First-principles data

We ran HSE06 on r2SCAN geometries on an O atom (bonded to 1 Ga and 2 Zn; 2.77 Å from the defect) at an O vacancy holding two H (charge +2; as one H on metal and a hydroxyl; the missing O was bonded to 3 In and 1 Zn; nearest metals In at 1.8 Å, Zn at 2.0 Å, In at 2.4 Å, In at 2.6 Å and Ga at 3.5 Å) in amorphous-phase InGaZnO4 (remark: such values missed their lab check; a learned potential made the glass; includes a lasting rearrangement of the glass) and found that its ¹⁷O quadrupole coupling constant (C_Q) is 5.48 MHz.